Computed values

When Al3In3P5As (space group P3m1, #156) is calculated with DFT (r2SCAN), the V/N is 23.4 Å³ per atom.
We ran DFT-PBEsol on RuNa2Br6 (space group Fm-3m, #225) and found that its V/N is 27.7 Å³ per atom.
When Co4Si (space group I4/m, #87) (-1% uniaxial strain along [001]) is calculated with DFT-PBEsol, the electronic density of states near the Fermi level (within about 0.2 eV) is 1.310 states/eV per atom, the spin polarization near E_F is -44.00 %, the largest local magnetic moment (spin contribution) is 1.076 Bohr magnetons, the strain energy per atom is 0.577 meV atom⁻¹ and the uniaxial tensile stress (negative in compression) is -1.923 GPa.
We ran DFT (r2SCAN) on ordered Si0.5Ge2.5N4 (space group Cc, #9) and found that its V/N is 12.0 Å³ per atom.
When Au8Al (space group I4/mmm) is calculated with r²SCAN+rVV10, the V/N is 16.9 Å³ per atom.
We ran DFT (LDA) on Sn3TeSe5 (space group R3, #146) (-1.5% biaxial strain in the (0001) plane) and found that its V/N is 25.3 Å³ per atom.
We ran DFT (r2SCAN) on Cu4NiTa (space group F-43m, #216) and found that its V/N is 12.3 Å³ per atom.
We ran DFT-PBEsol on Al3GaN3As (space group P3m1, #156) (remark: without LO-TO splitting) and found that its top zone-centre optical mode is 705 cm-1.